Simulation summary

Compound; System; Method; Remark; Result
diffusion of the pair of substitutional Pd and a vacancy on Al sites along the Σ5 (210)[001] symmetric tilt grain boundary in L12 Al3Sc; -; RPBE; not checked against measurements; point-defect segregation energy from bulk Al₃Sc (negative if exothermic) -1.54 eV
COOH_ad on the rhodium (111) facet already bearing Cp ligands at a surface density of 1.3 nm⁻²; supercell area of 1.57 nm²; optB88-vdW//rev-vdW-DF2; "the same calculation in rev-vdW-DF2 missed its lab check on clean surfaces; the clean surface's cell may differ in width"; weakening of adsorption relative to the clean surface (positive if weaker) -0.09 eV